Simulation summary

When Ni1 O9 S3 (Cc) is calculated with r2SCAN+U, the heat of formation is -1.33 eV/atom. When AgMnSnS4 (Imma) is calculated with r2SCAN, the heat of formation is -0.58 eV/atom. We ran r2SCAN+rVV10 on Hf2 Mn1 Se6 Tl2 (C2/m) and found that its heat of formation is -1.14 eV/atom. We ran r2SCAN on As1 S1 Sc2 (R-3m) and found that its heat of formation is -1.87 eV/atom.